Calculated properties

formula, space group, system, functional, remark, result
(11-21) Ag3 Ni2 O6 surface, P63/mcm, -, r2SCAN, -, surface energy γ 0.55 J/m2
Co1 Rh3 Sr2, R-3m, "double counting: fixed, bands: pbesol, kelvin: 600", "PBEsol+DMFT at 600 K with a fixed double counting, paramagnetic", -, "Eg (DMFT, paramagnetic) 0.0 eV; mass renormalisation factor within DMFT 2.26; γ per formula unit (DMFT) 67.2 mJ/(mol K²); maximum single-axis long-lived local moment of the paramagnetic phase from DMFT 1.25 μ_B; largest unscreened (instantaneous) local moment along one axis within DMFT 1.73 μ_B"
V3C2, Cmcm, -, r2SCAN, -, D_calc 6.06 g/cm3; E_hull (compound itself excluded from the hull) 27 meV/atom; crystal binding energy relative to isolated atoms 6.44 eV per atom; total DOS at the Fermi energy 0.45 per eV per atom
Cu3 O4 Zr1, Pm-3m, -, r2SCAN, the magnetic order is undecided, largest site-resolved magnetic moment 0.24 μ_B; saturation magnetic polarisation Js 0.14 T; absolute value of the spin polarization at EF 90 %; E(lowest non-FM order) − E(FM) 3 meV per magnetic atom
BaSe3, P-421m, -, r2SCAN, -, E_f -1.24 eV per atom
Fe3 Lu1, R-3m, -, r2SCAN, -, shear modulus 59 GPa; Young's modulus (Y) 152 GPa
(0 0 1) Ag5 B2 F12 surface, P-1, -, r2SCAN, -, ionization energy 7.00 eV
As1 Cd3 Cr8 In1 S12 Se3, Pm, -, r2SCAN, -, calculated band gap 0.74 eV